Simulation summary

Task: estimate the HSE06 result for the Cs2KMn3F12 (001) surface [C2/c] (terminated by half a layer of K over Cs, from the bulk band edges).
Answer: electron affinity 2.5 eV

Task: estimate the r2SCAN result for the KCuAlF6 (001) surface [Pnma] (terminated by 2 F over F, from the bulk band edges).
Answer: electron affinity 6.1 eV

Q: What does r2SCAN+rVV10 give for the Ba2TiS4 (010) surface [Pnma] (terminated by S over Ba2TiS2, from the bulk band edges)?
A: The electron affinity is 3.5 eV.

Q: What does r2SCAN give for the GaRhO3 (01-12) surface [R-3] (terminated by 2 O over Ga, from the bulk band edges)?
A: The electron affinity is 3.7 eV.

Q: What does r2SCAN+U give for the (110) face of cesium hexafluorocobaltate(IV) [Fm-3m] (terminated by 2 F over Cs2CoF2, from the bulk band edges)?
A: The electron affinity is 5.9 eV.

Q: What does HSE06 give for the phosphorus heptabromide (011) surface [Pnma] (terminated by Br over 2 Br, from the bulk band edges)?
A: The electron affinity is 4.9 eV.

Q: What does HSE06 give for the (001) face of vlodavetsite (Ca2Al(SO4)2ClF2·4H2O) (terminated by 4 O over Ca, from the bulk band edges)?
A: The electron affinity is 0.6 eV.

Q: What does HSE06 give for the (112) surface of SrSi2O5 [Cmce] (ending in half a plane of O over SiO2, from the bulk band edges)?
A: The electron affinity is 1.2 eV.

Task: estimate the r2SCAN+rVV10 result for the Sr3SnS4 (001) surface [I4/mmm] (terminated by SrSnS2 over Sr2S2, from the bulk band edges).
Answer: electron affinity 2.9 eV

Q: What does r2SCAN give for the ScNbCo2Bi2 (001) surface [Pmn21] (terminated by half a layer of Co over ScBi, from the bulk band edges)?
A: The electron affinity is 3.1 eV.

Task: estimate the r2SCAN+rVV10 result for the Mg2Cd2TeSe3 (001) surface [C2] (terminated by half a layer of Cd over Te, from the bulk band edges).
Answer: electron affinity 4.1 eV

Task: estimate the r2SCAN+rVV10 result for the (102) surface of InSbSe3 [Pnma] (ending in Se over InSbSe, from the bulk band edges).
Answer: electron affinity 4.6 eV

Task: estimate the r2SCAN result for the GeSiS4 (110) surface [I-4] (terminated by Ge over S, from the bulk band edges).
Answer: electron affinity 3.4 eV

Q: What does r2SCAN give for the YZnAsO (001) surface [P4/nmm] (terminated by half a layer of Zn over As, from the bulk band edges)?
A: The electron affinity is 3.2 eV.

Task: estimate the r2SCAN result for the ErZnAsO (101) surface [P4/nmm] (terminated by As over ZnO, from the bulk band edges) (remark: 4f levels left out).
Answer: electron affinity 3.4 eV

Q: What does HSE06 give for the Y2AgCuO4 (10-10) surface [P-6m2] (terminated by AgO2 over 2 Y, from the bulk band edges)?
A: The electron affinity is 2.1 eV.